1. HCHO adsorbed on Ru(0001) precovered with 3.1 Me-amd per nm², 1.59 nm² cell, Me-amd: N,N'-dimethylacetamidinate: r2SCAN+rVV10//rev-vdW-DF2 (remark: the same calculation in rev-vdW-DF2 missed its lab check on clean surfaces) adsorption energy E_ads (negative = bound) -1.44 eV